[Zr(C9H6NO)(OH)(H2O)4]2+ (solvent: water) (pentagonal bipyramidal, singlet, ligand bound by 1 phenolic O and 1 ring N; ligand, in any protonation state: 8-hydroxyquinolinate) was studied in B3LYP-D4/C-PCM with 12 explicit outer waters, where its mean bond length from Zr to the ligand's phenolic O equals 2.110 Å, its mean bond length from Zr to the ligand's ring N equals 2.354 Å, its mean bond length from Zr to hydroxide equals 1.978 Å, its mean bond length from Zr to water equals 2.249 Å, its number of hydrogen bonds donated to the outer waters equals 7 and its number of hydrogen bonds accepted from the outer waters equals 3.